{"formula": "amorphous InGaZnO₄ with a low mass density of 5.24 g cm⁻³", "case": "Ga atom (with a share of the trapped electrons; neighbours O at 1.88, 1.89 and 1.90 Å; nearest metal Ga at 2.57 Å; 1.6 Å from the defect) at an O vacancy (charge 0; the missing O was bonded to 2 Ga and 2 Zn; nearest metals Ga at 1.5 Å, Ga at 1.6 Å, Zn at 2.5 Å, Zn at 3.3 Å and Zn at 3.6 Å)", "xc": "HSE06 on r²SCAN geometries", "remark": "such values missed their lab check; a learned potential made the glass", "quadrupole coupling C_Q of ⁷¹Ga [MHz]": 16.3, "field-gradient asymmetry η": 0.27}